Computed values

r²SCAN gives tetragonal ZrNbGa (No. 139) a magnetization M of 0.00 μB per atom.

r²SCAN+rVV10 gives Ca2HgAs2 (Cmc21) a magnetization M of 0.00 μB per atom.

r²SCAN+rVV10 predicts that orthorhombic LaCd3As3 (No. 40) has a magnetization M of 0.00 μB per atom.

r²SCAN predicts that tetragonal Sc4Cu2O (No. 139) (remark: the magnetic order is undecided) has a magnetization M of 0.11 μB per atom.